Computed values

r2SCAN+D3(BJ) run on BiTeF (P3m1, No. 156) finished: minimum optical phonon frequency ω_min at the Γ point (imaginary modes negative) = 73.86 cm-1
WC run on Sc3Se2S2 (C2/m, No. 12) finished: calculated band gap Eg = 0.0 eV
DFT (PBEsol) run on VCu3 intermetallic (Fm-3m, No. 225) finished: volume = 12 A^3/atom
HSE06 hybrid DFT run on CeZrPd2Sb2 (P-3m1) (remark: not the ground state) finished: ΔHf = -1.3 eV per atom
DFT (PBEsol) run on ScAuO2 (R-3m) finished: electron effective mass m* = 0.35 m_e
DFT (PBEsol) run on silver zinc aluminum selenide (AgZn2AlSe4) (I-42m, No. 121) (remark: without LO-TO splitting) finished: highest Γ-point phonon frequency = 355 cm-1
HSE06 hybrid DFT run on Li2Nb2Se3S (P3m1, No. 156), uniaxial strain ∥ [11-20]: -3% finished: volume = 17 A^3/atom
PBEsol+D3(BJ) run on KGaF3 (P-1) (remark: doubtful: it includes the strain energy of another functional's geometry) finished: ΔHf = -2.6 eV per atom